a cubic sodium bromide (100)/orthorhombic LaOS(201) junction was studied in r²SCAN+rVV10, where its work of separation W_sep equals 0.480 J m⁻², its smallest cross-interface atomic separation equals 2.22 Å and its interface dipole Δ equals -0.647 eV.

Within r²SCAN+rVV10, a cubic yttrium phosphide (100)/cubic barium stannate (100) junction, coincidence cell 2 (remark: this method failed a lab check: work of separation) is found to have a work of separation W_sep of 1.34 J m⁻².

Within r²SCAN+rVV10, a cubic cesium hexachloroplatinate (110)/post-perovskite CaPtO3(110) junction is found to have a work of separation W_sep of 0.987 J m⁻², a smallest cross-interface atomic separation of 2.07 Å and an interface dipole Δ of -0.498 eV.

a cubic zinc telluride (110)/matlockite-type lead fluorobromide (001) junction was studied in r²SCAN+rVV10, where its work of separation W_sep equals 0.231 J m⁻², its smallest cross-interface atomic separation equals 2.83 Å and its interface dipole Δ equals -0.0720 eV.

Within r²SCAN+rVV10, a face-centered cubic aluminum(111)/tetragonal zinc fluoride (110) junction, coincidence cell 4 (remark: this method failed a lab check: work of separation) is found to have a work of separation W_sep of 0.647 J m⁻².

Within r²SCAN+rVV10, a cubic TiIr3(110)/CrB-type nickel monoboride (111) junction is found to have a work of separation W_sep of 4.56 J m⁻², a smallest cross-interface atomic separation of 2.04 Å and a work function of TiIr3 minus that of NiB of -0.560 eV.

P-3m1 MgI2(0001) on P4/mmm K2PtCl4(100) was studied in r²SCAN+rVV10, where its work of separation W_sep equals 0.162 J m⁻², its smallest cross-interface atomic separation equals 3.54 Å and its interface dipole Δ equals 0.436 eV.

a rhombohedral Ti8C5(01-12)/orthorhombic nickel monosilicide (111) junction was studied in r²SCAN+rVV10, where its work of separation W_sep equals 3.44 J m⁻², its smallest cross-interface atomic separation equals 1.85 Å and its work function of Ti8C5 minus that of NiSi equals -0.852 eV.

Within r²SCAN+rVV10, a tetragonal zinc fluoride (100)/rutile-type cobalt(II) fluoride (100) junction is found to have a work of separation W_sep of 1.77 J m⁻², a smallest cross-interface atomic separation of 2.00 Å and an interface dipole Δ of 0.0757 eV.

a hexagonal niobium nitride (10-10)/tetragonal diplatinum silicide (101) junction was studied in r²SCAN+rVV10, where its work of separation W_sep equals 1.51 J m⁻², its smallest cross-interface atomic separation equals 2.17 Å and its work function of NbN minus that of Pt2Si equals 0.516 eV.

a cubic LaPd3(100)/B3 aluminum antimonide (100) junction, coincidence cell 2 was studied in r²SCAN+rVV10 (remark: this method failed a lab check: work of separation), where its work of separation W_sep equals 3.54 J m⁻².

an orthorhombic LaRh(010)/cubic barium stannate (110) junction, coincidence cell 2 was studied in r²SCAN+rVV10 (remark: this method failed a lab check: work of separation), where its work of separation W_sep equals 1.85 J m⁻².